First-principles data

Q: What does r2SCAN give for TaRh5In4 (P4/mmm)?
A: The shear modulus G is 59.6 GPa, the Young's modulus of elasticity is 160 GPa, the Poisson's ratio ν is 0.34, the mass per unit volume is 11.7 g cm⁻³, the bulk modulus (K) is 166 GPa and the A^U is 1.0.